Computed values

Hf3NiRh2 (P4/mmm) | MACE-MPA-0 (machine-learned potential) | lowest optical-branch frequency at the BZ center (negative for an imaginary mode) 55.88 cm^-1
HgMg7S6Se2 (P3m1) | HSE | theoretical lowest direct band-gap energy E_dir 2.386 eV | optical transition energy (median) 7.742 eV
CoB2PbO6 (R-3), same cell size and shape as CoB2SnO6 | GGA-PBEsol (remark: doubtful: the cells may be in different spin or electronic states, so their differences needn't come from the stated change) | DOS within ~0.2 eV of E_F 0.421 states/eV per atom
Mn5Pb2Al (I4/mmm) | r²SCAN-L | DOS within ~0.2 eV of E_F 0.745 states/eV per atom | spin polarization near E_F -27.73 % | largest local spin magnetic moment μ_spin 3.172 μ_B
CaPdAgSn2 (F222), ordered F222 structure | SevenNet-l3i5 (machine-learned potential) | highest Γ-point phonon frequency of the simulation cell 189.5 cm^-1 | total-energy difference E − E(ordered I-4m2) -8.025 meV atom⁻¹
MgLa3Mn (Pm-3m) | PBEsol+DMFT | largest long-lived d-shell local moment in the paramagnetic state 0.624 μ_B | maximum short-time (τ = 0) d-shell moment 2.044 μ_B | quasiparticle mass renormalization 1.243
Sc2VAsO8 (Amm2), +2.25% (001) biaxial strain | GGA-PBEsol | optical transition energy (median) 6.858 eV | mean biaxial stress (tension positive) 3.885 GPa
Ca4PbBi2O2 (Pmm2) | GGA-PBEsol | electron effective mass m* 0.23 m0